Calculated properties

formula  space group  method  remark  energy of mixing ΔE_mix (reference states: BaV2O6 and PbV2O6, both in space group C222) [meV per atom]
BaPb2V6O18  C2  vdW-DF2  doubtful: it includes the strain energy of another functional's geometry  -1.576